First-principles data

formula	space group	case	functional	bulk modulus [GPa]
AsF₅	I4/m	-	r2SCAN+rVV10	28
AsBeNa	I4₁md	non-spin-polarized	DFT-r2SCAN	55